Computed values

SevenNet-l3i5 (machine-learned potential) run on Mo3SiC4 [P-43m] finished: c11 = 244.7 GPa, c12 = 194.1 GPa, c44 = -3.67 GPa
MACE-MPA-0 (machine-learned potential) run on HfSi7C8 [R3m] finished: c11 = 357.2 GPa, c12 = 134.2 GPa, c13 = 84.74 GPa, c33 = 415.6 GPa, c44 = -475.6 GPa
PET-MAD-S 1.6 (machine-learned potential) run on Al3In2NP4 [R3m] finished: c11 = 74.27 GPa, c12 = 112.9 GPa, c13 = 47.82 GPa, c33 = 184.7 GPa, c44 = 30.75 GPa
MEAM (force field) run on NiCo2Mn3 [P4/mmm] finished: c11 = 137.7 GPa, c12 = 204.9 GPa, c13 = 162.0 GPa, c33 = 199.1 GPa, c44 = 90.92 GPa
PBE run on CaC2-I finished: c11 = 96.42 GPa, c12 = 26.75 GPa, c13 = 19.07 GPa, c33 = 227.4 GPa, c44 = -1.42 GPa
BLYP run on CdZnO2 [P3m1], on the lattice of MgZnO2 finished: c11 = 206.8 GPa, c12 = 197.1 GPa, c13 = 193.1 GPa, c33 = 224.7 GPa, c44 = -49.91 GPa
PET-OMAD-S+D3(BJ) (machine-learned potential) run on ordered CaCl1.5Br0.5 [P-6m2] finished: c11 = 34.43 GPa, c12 = 34.05 GPa, c13 = 1.40 GPa, c33 = 124.1 GPa, c44 = 3.95 GPa
PET-OMAD-S (machine-learned potential) run on Au2Li [P-3m1] finished: c11 = 189.7 GPa, c12 = 122.2 GPa, c13 = 57.73 GPa, c33 = 142.8 GPa, c44 = -2.04 GPa
PBEsol run on SnSrO2 [P4mm] (remark: doubtful: the cell is unstable against strain in DFT) finished: c11 = 83.39 GPa, c12 = 98.21 GPa, c13 = 38.97 GPa, c33 = 24.05 GPa, c44 = 26.23 GPa
optB88-vdW run on WSnTe8 [P422] finished: c11 = 48.48 GPa, c12 = 18.73 GPa, c13 = 3.28 GPa, c33 = 42.21 GPa, c44 = -6.11 GPa
SevenNet-l3i5+D3(BJ) (machine-learned potential) run on SnO2 [P42/nmc] (remark: doubtful: the cell is unstable against strain in DFT) finished: c11 = 259.2 GPa, c12 = 244.5 GPa, c13 = 66.67 GPa, c33 = 190.2 GPa, c44 = -33.48 GPa
PBE run on TiO2 [P42/nmc] (remark: doubtful: the cell is unstable against strain in DFT) finished: c11 = 230.8 GPa, c12 = 345.6 GPa, c13 = 62.96 GPa, c33 = 131.6 GPa, c44 = -105.5 GPa
PBEsol run on Ti [Im-3m] (remark: doubtful: the cell is unstable against strain in DFT) finished: c11 = 102.2 GPa, c12 = 119.9 GPa, c44 = 39.51 GPa
SevenNet-l3i5 (machine-learned potential) run on CrHfN2 [P-3m1] finished: c11 = 266.9 GPa, c12 = 69.41 GPa, c13 = 45.14 GPa, c33 = 340.0 GPa, c44 = -27.80 GPa
PET-OMat-S (machine-learned potential) run on Pd3P [I-4] finished: c11 = 147.4 GPa, c12 = 194.2 GPa, c13 = 140.5 GPa, c33 = 201.7 GPa, c44 = 27.17 GPa
PET-OMat-S (machine-learned potential) run on MgGeSi2As4 [I-4] finished: c11 = 86.78 GPa, c12 = 50.06 GPa, c13 = 39.71 GPa, c33 = 42.32 GPa, c44 = 15.47 GPa